PW6B95-D3(BJ)//ωB97X-D3(BJ) gives the gas-phase oxidative addition RhH(PF3)3 + NH3 → RhH2(NH2)(PF3)3 (remark: the same calculation in ωB97M-V missed its lab check on activation energies; the saddle lies below the product) an activation enthalpy at 298 K relative to the separated reactants on the singlet surface of 136.8 kJ/mol.

r2SCAN+rVV10 predicts that a Si atom (in C8H21N2Si; bonded to H and 2 N, and to O of the surface) of reacted SiH2(NHtBu)2 (split into C8H21N2Si (on O) and H (on Mo)) on half-monolayer (2×1) phase of O in triply coordinated sites on Mo(110) (coverage = 0.55/nm2) (remark: other products may be lower) has a length of the Si–H bond of 1.47 Å, a Si-N bond length (min) of 1.68 Å, a max. Si-N bond distance of 1.75 Å, a bond length between adsorbate Si and surface O of 1.68 Å and a z coordinate relative to the highest non-hydrogen atom of the slab without adsorbate of 1.8 Å.

r2SCAN with half a core hole predicts that an O atom (neighbours Zn at 1.94 Å (which has 4 O), Zn at 2.05 Å (4 O), In at 2.07 Å (5 O), Zn at 2.13 Å (4 O); 1.94 Å from the defect) at an O vacancy (charge +2; the missing O was bonded to 1 In, 1 Ga and 1 Zn; nearest metals Zn at 1.9 Å, In at 2.2 Å, Zn at 2.5 Å, Ga at 3.1 Å and Zn at 3.4 Å) in amorphous InGaZnO4 (cooled at 270 K/ps) (1 eV broadening, energy scale calibrated to ZnO's measured peak) (remark: not checked against measurements; a learned potential made the glass; includes a lasting rearrangement of the glass) has an O K-edge absorption cross section at the 1st of 4 peaks of 1.16 Mb, an absolute height of the 2nd of 4 peaks in the oxygen K-edge absorption spectrum of 0.68 Mb, a σ_peak (O K-edge XAS, peak 3 of 4) of 0.73 Mb and an O K-edge XAS intensity at the top of peak 4 of 4 (as a cross section) of 0.56 Mb.

optB86b-vdW gives a bilayer van der Waals heterostructure of MgCl2 on PtSe2 with parallel AbC AbC stacking (site letters run upward, cations lowercase and anions uppercase, layers constrained to equal in-plane lattice constants) (remark: not checked against measurements) a VBM relative to the vacuum level above of -5.532 eV and an E_CBM w.r.t. the vacuum above the top surface of -4.231 eV.

r2SCAN on HSE06 geometries gives Sc on Hf's site next to Si on Hf's site in HfO2 [Pca21] (charge -2, spin 1/2, about C1 symmetry, nucleus: O with 1 Si at 1.68 Å and 2 Hf at 2.17 to 2.22 Å, 1.68 Å from the atom with the most spin) (remark: the electron may be partly the host's own; in a test radical the isotropic part was over 25% off the all-electron value) an isotropic ¹⁷O hyperfine constant A_iso of -69.9 MHz and an A_dip(¹⁷O) (A∥ = A_iso + 2A_dip) of -10.6 MHz.

r2SCAN+rVV10 predicts that the band of the scissor of NH2 bonded to Si (4 modes per cell) at the reacting site after the step Ru(dmbd)(CO)3 → Ru(dmbd)(CO)2* + CO (dmbd = 2,3-dimethylbutadiene) on (0001) surface of β-Si3N4 bearing 6.0 NH2 and 6.0 NH per square nanometer (1.5 nm² surface cell) (remark: such values missed their lab check in r2SCAN+rVV10; the product may have lower forms) has a harmonic band position averaged over modes with intensities as weights of 1543 cm-1 and a harmonic band position after H → D exchange of 1159 cm-1.

LAK on r2SCAN geometries gives an In atom (bonded to 6 O; 3.99 Å from the defect) at interstitial H (charge -1; as H on metal; nearest metals Zn at 1.6 Å, In at 1.9 Å, Zn at 2.2 Å, In at 3.2 Å and In at 3.2 Å) in amorphous InZnO_x (In/Zn = 1/1) (remark: such values missed their lab check, which had only other elements; a learned potential made the glass; usually not the lowest form at this charge) a ¹¹⁵In NMR quadrupolar coupling parameter C_Q of -174 MHz.

DFT (r2SCAN) predicts that F at a vacancy trap on the Ta sublattice of tantalum diboride [P6/mmm, No. 191] (1 B neighboring F, with off-lattice displacement of host B) (remark: not checked against measurements; the real crystal is probably full of vacancies, unlike this ideal one) has an interstitial F–vacancy binding energy without zero-point correction (positive = attractive) of 3.61 eV and an E_bind(F_i–vacancy) incl. ZPE (attraction positive) of 3.60 eV.

r2SCAN ΔSCF on r2SCAN+rVV10 geometries predicts that a C atom (bonded to 3 H and C; one of 4 alike) of intact adsorbed SiH2(NEt2)2 on clean α-Al2O3(0001) surface (coverage = 0.73/nm2) (remark: not checked against measurements; partly dissociated, with a bond stretched by over 18%) has an initial-state part of the C 1s shift (relative to C bonded to 3 H and C in gaseous SiH2(NEt2)2) of 0.27 eV.

r2SCAN-D4//ωB97X-D3(BJ) gives the reaction LaCl2(NiPr2)(g) + e⁻ → LaCl(NiPr2)⁻(g) + Cl(g) (remark: not checked against measurements) a thermodynamic threshold (T = 0 K) of 4.56 eV.

r2SCAN+rVV10//rev-vdW-DF2 predicts that the reaction SiH3Cl* → SiH3* + Cl* on Si-terminated CoSi2(111) precovered with 5.4 Co per nm² (1.12 nm² cell) (remark: not checked against measurements; may include the slab's own magnetism; an adsorbed state may be short-lived; it may split as it lands) has an energy change of the surface reaction, each species adsorbed on its own of -0.62 eV.

PW6B95-D3(BJ)//ωB97X-D3(BJ) (ωB97X-V for some structures) predicts that the gas-phase reaction Ru(cymene) + C6H5OH → RuH(OC6H5)(cymene) (second reactant: a molecular model of a phenolic hydroxyl; surface modeled: an oxidised carbon mask, or a resist; cymene: p-cymene) (remark: not checked against measurements; the new group bends back onto the metal, which a surface may not allow) has a reaction enthalpy ΔH_r (298 K) of -200.5 kJ/mol.

ωB97X-D3(BJ) gives the pre-reaction complex of the gas-phase ligand exchange HfHF3 + BH3 → HfH2F2 + BH2F (singlet state) a r_B–F (bond formed during the reaction) of 3.47 Å and a Mayer bond order of the new B–F bond made by the reaction of 0.00.

LAK on r2SCAN geometries gives Fd-3m diamond doped to a level of 1.4×10²¹/cm³ by replacing 0.781% of its C with Ge (non-SOC calculation, ordered array of neutral impurities, host at its undoped r2SCAN lattice constants) (remark: not checked against measurements) an E_v(doped) − E_v(undoped) for the lowest sublevel of the split edge of -1.070 eV, a weight of the lowest split VBM level in the spectral function of 8 %, an energy shift upon doping of the second-lowest component of the split valence band maximum of 0.140 eV and a spectral weight w of the second-lowest-lying state split from the VB edge of 90 %.

PBEsol on HSE06 geometries gives a pair made of an O monovacancy and a Zr-on-La substitution in A-lanthanum sesquioxide (charge +2, spin 1/2, on the O site with 4 La at a mean 2.39 Å, about C3v symmetry, nucleus: O with 1 Zr at 2.14 Å and 3 La at 2.40 to 2.49 Å, 2.4 Å from the atom with the most spin, mean of 3 alike) an isotropic ¹⁷O hyperfine constant A_iso of -3.29 MHz, an A_dip(¹⁷O) (A∥ = A_iso + 2A_dip) of -0.86 MHz, a ¹⁷O nuclear quadrupole coupling e²Qq/h of -0.68 MHz and a Voronoi spin population of the atom of 0.038 electrons.

DFT (r2SCAN) gives an O atom (bonded to 2 Ga and 1 Zn; 2.90 Å from the defect) at interstitial H (charge -1; as H on metal; nearest metals Zn at 1.7 Å, Zn at 1.7 Å, Ga at 2.5 Å, Ga at 3.1 Å and Ga at 3.3 Å) in amorphous GaZnO_x (Ga/Zn = 2/1) (remark: not checked against measurements; a learned potential made the glass; usually not the lowest form at this charge; includes a lasting rearrangement of the glass; without the cell's charged background, about 0.2 eV higher per unit of positive charge; with the core hole its sign may differ) an initial-state O 1s core-level shift (CLS) from the mean O binding energy in the defect-free film of 0.03 eV and an O 1s BE shift (initial state only, same atom, defective minus pristine) of -0.21 eV.